{"compound": "CsMn2B2", "space_group": "I4/mmm", "method": "MACE-MPA-0 (machine-learned potential)", "formation energy [eV atom⁻¹]": 0.30}
{"compound": "α-LiAlO₂", "system": "+2% biaxial strain in the (0001) plane", "method": "DFT (PBE)", "frequency of the lowest Γ-point optical mode (negative values denote imaginary frequencies) [cm-1]": 216.4}
{"compound": "Ag5CuSn2", "space_group": "Pm", "method": "PET-MAD-S 1.6 (machine-learned potential)", "remark": "without LO-TO splitting", "highest-frequency Γ mode without LO–TO splitting [cm-1]": 162}
{"compound": "Co2HfSi2", "space_group": "I4/mmm", "system": "-3% biaxial strain in the (001) plane", "method": "DFT (PBE)", "atomic volume [Å3/atom]": 12.9}